First-principles data

- orthorhombic Hf₃AlC (space group Cmcm), N on the C site, sublattice concentration 1/6: r²SCAN lattice constant a 3.335 Å, lattice constant b 11.44 Å, lattice constant c 8.966 Å, mean distance from the doped site to its 6 nearest neighbours 2.257 Å, change in volume per atom -0.680 %
- monoclinic MgVI₄ (space group P2/m), atomically thin sheet, thickness 1 layer: rVV10 electron effective mass 0.99 m_e
- tetragonal CaSn₂Sb (space group P4/mmm), neutral Sn vacancy, 32-atom supercell, referenced to the pure elements: LDA (remark: doubtful: it includes the strain energy of another functional's geometry) formation energy 0.47 eV
- rhombohedral NaBiF₆ (space group R-3), Ba on the Na site, sublattice concentration 1/4: DSH largest spin moment on one atom 0.071 μB
- monoclinic Y₂ScInN₄ (space group C2/m), Mg on the In site, sublattice concentration 1/4: PBEsol substitution energy -0.75 eV
- monoclinic In₂Ga₅PAs₆ (space group Cm), Ge on the As site (site 1 of 6), sublattice concentration 1/18: r²SCAN lattice constant a 7.033 Å, lattice constant b 4.060 Å, lattice constant c 23.59 Å, mean distance from the doped site to its 4 nearest neighbours 2.433 Å, change in volume per atom -0.074 %
- tetragonal NiAl₈ (space group I4/mmm), neutral Al vacancy (next to 11 Al and 1 Ni), supercell of 27 atoms: r²SCAN density of states within about 0.4 eV of the Fermi level 0.431 states/eV per atom
- orthorhombic NiHfAs₂ (0 0 1) surface (space group Pnma), 19.4 Å thick layer: r²SCAN density of states within about 0.2 eV of the Fermi level 0.498 states/eV per atom
- Ta3VN4 (space group P-6m2), (11-20) surface, 7.2 Å film: r²SCAN (remark: doubtful) work function 4.30 eV
- Mg2Pd8Zn (space group Cmmm), Li substituting for Mg, 1 in 6: r²SCAN density of states within about 0.4 eV of the Fermi level 0.701 states/eV per atom
- LiScF4 (space group I41/a), (001) surface, 5.0 Å film: HSE12s electron affinity 1.41 eV
- monoclinic Cu₄Al₄S₄Te₃Se (space group Pm): PBEsol volume 21.5 Å³/atom
- orthorhombic BaPdZn₂ (space group Cmcm): SevenNet-0 (machine-learned potential) (remark: doubtful: it relaxed to a cell whose proportions differ from the given one's by over 8%) volume 24.3 Å³/atom
- Ti2Ir2CoCuAl2 (space group P-4m2), neutral Ir vacancy (site 2 of 2), 32-atom cell, from the pure elements: PBEsol formation energy 2.63 eV
- monoclinic La₃RuTe (space group C2/m): vdW-DF2 (remark: doubtful: the cells may differ in a second way, such as a distortion that only some of them made, so their differences needn't come from the stated change) density of states within about 0.4 eV of the Fermi level 0.739 states/eV per atom
- Ir2CoZn (space group R3m), (11-20) surface, 8.1 Å film: r²SCAN density of states within about 0.2 eV of the Fermi level 0.727 states/eV per atom, spin polarisation near the Fermi level -25.66 %, largest spin moment on one atom 2.174 μB